DFT results

Within r²SCAN, cubic Mg$_{3}$ZnN in Pm$\bar{3}$m is found to have a lowest antisite pair formation energy of 1.84 eV. orthorhombic Mn$_{2}$Ni in Pnma was studied in r²SCAN, where its lowest antisite pair formation energy equals 0.56 eV. Within r²SCAN, Y2Ru3Ge5 in Ibam is found to have a lowest antisite pair formation energy of 2.41 eV. orthorhombic MgSiN2 in Pna21 was studied in r²SCAN, where its lowest antisite pair formation energy equals 3.18 eV. Within r²SCAN, tetragonal CuHg$_{2}$GaSe$_{4}$ in I$\bar{4}$2m is found to have a lowest antisite pair formation energy of 0.06 eV. triclinic Rb$_{2}$SnO$_{2}$ in P$\bar{1}$ was studied in r2SCAN+rVV10, where its lowest antisite pair formation energy equals 1.52 eV. tetragonal ordered CdSn$_{0.5}$Ge$_{0.5}$P$_{2}$ in I$\bar{4}$ was studied in r2SCAN+rVV10, where its lowest antisite pair formation energy equals 0.09 eV. orthorhombic Y$_{2}$Ir$_{2}$Al in Immm (elements: metals) was studied in LDA, where its lowest antisite pair formation energy equals 1.90 eV. Within r²SCAN, monoclinic SrRhSi$_{2}$ in P2$_{1}$/m is found to have a lowest antisite pair formation energy of 1.57 eV. hexagonal LaRh$_{6}$Ge$_{3}$Si in P$\bar{6}$m2 was studied in r²SCAN, where its lowest antisite pair formation energy equals 0.43 eV. Within r²SCAN, monoclinic NaAg$_{2}$CuTe$_{2}$ in C2/m is found to have a lowest antisite pair formation energy of -0.20 eV. Within r²SCAN, ZrPdSn in Pnma is found to have a lowest antisite pair formation energy of 2.37 eV.